Computed values

isotropic Eliashberg theory in r2SCAN run on Y3As2Se [Immm] finished: Tc obtained from the isotropic Eliashberg equations with the r²SCAN functional = 0.0 K
isotropic Eliashberg theory in r2SCAN run on CrSi2-type Sn2Hf finished: Tc obtained from the isotropic Eliashberg equations with the r²SCAN functional = 0.0 K